Calculations on B trapped at a vacancy of N in V2N in P-31m (the lowest of the inequivalent N sites, B next to 6 V, including the vacancy's formation, B taken from α-rhombohedral B, removed N referred to the pure element) with PBEsol on rescaled r²SCAN geometries (remark: not checked against measurements) yield a solution energy E<sub>sol</sub> excluding zero-point energy of 2.51 eV. With DFT (r2SCAN), we obtain for a beryllium dopant on a nickel site in NiSi in Pnma, orthorhombic (remark: not checked against measurements) a Be impurity formation energy, referenced to bulk Be and bulk Ni of 2.00 eV. With DFT (r2SCAN), we obtain for a calcium dopant on a ruthenium site in RuSi in Pm-3m, cubic (remark: not checked against measurements; may not be converged with the cell's size) a Ca impurity formation energy, referenced to bulk Ca and bulk Ru of 4.54 eV. With RPBE on r²SCAN geometries, we obtain for a beryllium dopant on a silicon site in IrSi in Pnma, orthorhombic (remark: not checked against measurements) a Be impurity formation energy, referenced to bulk Be and bulk Si of 1.12 eV.